DFT results

Compound & Symmetry & Functional & Energy above hull (E$_{hull}$) [meV/atom] & Density ρ [g/cc] & Energy of formation including the spin-orbit interaction [eV/atom] \\
\hline
Sr$_{2}$PbMnBr$_{8}$ & #10 & r²SCAN+U+rVV10 & 64 & 4.40 & -1.700 \\